DFT results

Crystal; Space group; System; Theory; Remark; Gallium-69 contact hyperfine constant [MHz]; Axial hyperfine coupling constant b of ⁶⁹Ga (with A∥ = a + 2b) [MHz]
wurtzite GaN; P63mc; Al on Ga's site next to Be on Ga's site, charge 0, spin 1/2, about Cs symmetry, nucleus: Ga with 4 N at 1.94 to 1.95 Å, 4.39 Å from the atom with the most spin, mean of 2 alike; DD-PBE0 on HSE06 geometries; the isotropic part lacks core polarization; -7.15; 0.81
monoclinic gallium oxide; -; complex of interstitial O and Ga-site In (O_{i}–In_{Ga}), charge -1, spin 1/2, on the Ga site with 6 O at a mean 2.00 Å, about C1 symmetry, nucleus: Ga with 5 O at 1.85 to 2.10 Å, 2.1 Å from the atom with the most spin, mean of 2 alike; hybrid DFT (HSE06); "this charge is never the stable one; the isotropic part lacks core polarization"; -78.1; -1.62